Computed values

[HSE06] tetragonal Ta-Au compound TaAu4 in I4/m: density of states within about 0.4 eV of the Fermi energy = 0.488 states/eV per atom
[HISS] Y2Pt2In3 in C2/m, (001) surface, 6.8 Å film: vacuum work function = 4.18 eV
[HSE06+D3] orthorhombic ScOCl in Pmmn, free-standing 2D crystal, 3 layers: electron affinity = 3.27 eV
[BEEF-vdW] orthorhombic Ba-Pt-Ga compound Ba2Pt3Ga in Pmm2: density of states within about 0.4 eV of the Fermi energy = 0.509 states/eV per atom
[PBEsol] tetragonal Zr3Zn4Se (zirconium zinc selenide) in I4/mcm, Fe_Zn center, 1 in 16 (remark: doubtful): substitution energy = 0.75 eV
[PBEsol] monoclinic Pt6Ca3B2Si in C2/m, V_Ca^{0} center (16-fold site), 36-atom cell: density of states within about 0.4 eV of the Fermi energy = 0.327 states/eV per atom
[HSE06] hexagonal Zr-Ir-Sn compound Zr6IrSn2 in P-62m, Sb_Sn center, 1 in 6: substitution energy = -0.72 eV
[r²SCAN+rVV10+SOC] Y2GeCl2, Cl_Ge^{0} center in a sheet, 45-atom cell, from the pure elements (remark: doubtful: it includes the strain energy of another functional's geometry): formation enthalpy = -1.22 eV
[WC] hexagonal Zr-V-Fe compound Zr2VFe3 (10-10) surface in P6_3/mmc, 13.0 Å film (remark: doubtful): net magnetic moment μ = 0.61 μB/atom
[MS-B86bl] rhombohedral Ti3VC3N (11-20) surface in R3m, 6.0 Å film (remark: doubtful: it includes the strain energy of another functional's geometry): surface energy σ = 3.34 J/m²
[HSEsol] monoclinic AuBaSbTe3 (010) surface in P2_1/m, 11.1 Å film: electron affinity = 3.54 eV
[r2SCAN] rhombohedral CaTiO3 (calcium titanium oxide) in R-3, (10-11) face, 17.4 Å film: surface energy σ = 1.07 J/m²
[PBEsol] ReFeP (rhenium iron phosphide), (010) slab, about 8 Å thick, with Ru for the outermost Fe: vacuum work function = 5.04 eV
[r²SCAN+D3(BJ)-ATM] monoclinic FrVTe2 (francium vanadium telluride) in C2/c, Cs_Fr center, 12.5% Cs: net spin magnetisation per cell = 16 μ_B, largest atomic spin magnetic moment = 2.100 μ_B
[HISS+SOC] hexagonal Ga-Al compound GaAl5 (11-20) surface in P-6m2, 8.5 Å film (remark: doubtful: it includes the strain energy of another functional's geometry): surface energy σ = 0.87 J/m²
[r2SCAN] monoclinic La2CoGe2 (lanthanum cobalt germanide) in C2/m, Co_Ge^{0} center (9-fold site), 30-atom cell: density of states within about 0.4 eV of the Fermi energy = 0.662 states/eV per atom, DOS spin polarization near EF = -30.48 %, net spin magnetisation per cell = 5.728 μ_B, largest atomic spin magnetic moment = 1.567 μ_B
[PET-MAD-S 1.6 (machine-learned potential)] monoclinic La2AlSi (lanthanum aluminum silicide) in P2_1/m: formation energy = -0.65 eV atom⁻¹
[r²SCAN+D3(BJ)] rhombohedral TlGaF6 (thallium gallium fluoride) in R-3, Si_Ga center, 1 in 4: calculated max. energy gap near EF = 3.257 eV, calculated HOMO-LUMO energy gap ΔEHL = 0.000 eV
[HSE06] CrAl in P4/nmm, (001) surface, 11.6 Å film: vacuum work function = 3.25 eV
[HSE06] monoclinic Hf2Zr2Nb3N7 (hafnium zirconium niobium nitride) in C2/m: density of states within about 0.4 eV of the Fermi energy = 0.295 states/eV per atom
[MACE-MPA-0 (machine-learned potential)] monoclinic Ca6S5 (calcium sulfide) in C2/m, N_S center (site 3 of 3), 1 in 15: substitution energy = 2.36 eV
[optB88-vdW] monoclinic ordered In0.5Al0.5S in C2 (remark: doubtful: it includes the strain energy of another functional's geometry): formation energy = -0.98 eV atom⁻¹
[PBEsol+U] rhombohedral Sr4NiO6 (strontium nickel oxide) in R-3c, V_Sr^{0} center (6-fold site), 44-atom cell: net spin magnetisation per cell = 2 μ_B, largest atomic spin magnetic moment = 0.255 μ_B
[PBEsol] matlockite-type BaFCl, V_F^{0} center, 24-atom cell: net spin magnetisation per cell = 0.999 μ_B, largest atomic spin magnetic moment = 0.032 μ_B
[r2SCAN] HfPtPd2 in Cmcm, neutral Pt-on-Hf antisite, 32-atom cell: average outward displacement of the defect's nearest neighbors = -0.007 Å, largest displacement magnitude among host-lattice atoms = 0.050 Å
[r²SCAN+D3(BJ)-ATM] hexagonal NaBC (11-20) surface in P6_3/mmc, 7.0 Å film: IP = 3.12 eV
[r2SCAN] cubic Ti-Ru compound Ti3Ru (110) surface in Fm-3m, 6.6 Å film: mean nearest-neighbour distance = 2.649 Å, film thickness (nucleus to nucleus) = 4.865 Å, shortest interatomic distance = 2.556 Å
[HISS] monoclinic Sr2Ru3O8 (strontium ruthenium oxide) in C2/m, (110) face, 5.4 Å film (remark: doubtful: this k-mesh is coarse for a metal): electron affinity = 2.59 eV
[PBEsol] trigonal Mg2NiO3 (magnesium nickel oxide) in P-3m1, (11-20) face, 7.5 Å film: net magnetic moment μ = 0.25 μB/atom
[HSE06] trigonal Ta9MoNb2C6 (tantalum molybdenum niobium carbide) in P3m1, far pair (remark: doubtful: it includes the strain energy of another functional's geometry): energy change ΔE on forming the pair from isolated defects = 0.040 eV
[MS-PBEl] Pd2Au12AlIn in Cmmm (remark: doubtful: it includes the strain energy of another functional's geometry): mixing energy relative to PdAu6In and PdAu6Al in the I4/mmm structure = 6.256 meV/atom
[r2SCAN] stannite Cu2ZnGeSe4 in I-42m, Pd substituting for Cu, 1 in 8: substitution energy = 0.80 eV